First-principles data

AuGaS2 (space group R-3m) by PBEsol → formation energy -0.41 eV per atom
Sr2PbS3 (space group P-3m1) by DSH → calculated band gap 3.22 eV
CsOsF6 (space group R-3m) by r²SCAN → volume 18.6 Å³ per atom
MgLuScIn (space group No. 216) by r²SCAN → volume 23.5 Å³ per atom